Simulation summary

Calculations on the (0 0 1) surface of alpha-NaVO₃ (C2/c, no. 15) (5.6 Å thick) with LDA yield an electron affinity χ of 4.44 eV.
Calculations on the (11-20) surface of ordered In₀.₈Ga₀.₂As (R3m, no. 160) (8.5 Å thick) with PBEsol yield a VBM depth below vacuum of 4.94 eV.
Calculations on a neutral N vacancy (next to 1 Al, 1 Ga and 2 Sc) in ScGaAl2N4 (Pm) (32-atom cell) with PBEsol yield an average outward displacement of the defect's nearest neighbors of -0.101 angstrom and a maximum host-atom displacement of 0.193 angstrom.
Calculations on neutral antisite selenium on the platinum sublattice (next to 4 S and 2 Se) in ordered PtSSe₀.₇₅Te₀.₂₅ (P1, no. 1) (supercell size: 24 atoms) with PBEsol (remark: doubtful: the average over energy may be far from the value at the Fermi level itself, and can even change the other way) yield a DOS near EF (about ±0.4 eV) of 0.264 states/eV per atom.
Calculations on a neutral In vacancy in InAs (P3m1) (under +2% of biaxial strain in the (0001) plane, 36-atom cell) with PBEsol yield an average outward displacement of the defect's nearest neighbors of -0.240 angstrom and a maximum host-atom displacement of 0.414 angstrom.
With PBE, we obtain for a film, in (111) orientation, of PtIn₂ (thickness ≈ 15 Å, Al substituted for the outermost In) a DOS near EF (about ±0.2 eV) of 0.406 states/eV per atom.
With PBE, we obtain for GeBi2S2Te2 (R3m) a conduction-band effective mass of 0.20 mₑ.
With r2SCAN, we obtain for a neutral Ti interstitial in TiSb2 (I4/mcm) (24-atom cell) a maximum host-atom displacement of 0.627 angstrom.